binary-encounter-Bethe (BEB) theory on G0W0 levels//ωB97X-D3(BJ) gives gaseous AlCpMe2 (name: (cyclopentadienyl)dimethylaluminium) (remark: not checked against measurements) a σ_ion (total, electron impact, 10 eV) of 0.429 Å², a σ_ion (total, electron impact, 12 eV) of 1.50 Å², a σ_ion (total, electron impact, 15 eV) of 3.98 Å², a σ_ion (total, electron impact, 20 eV) of 8.97 Å², a σ_ion (total, electron impact, 30 eV) of 15.9 Å² and a σ_ion (total, electron impact, 50 eV) of 21.1 Å².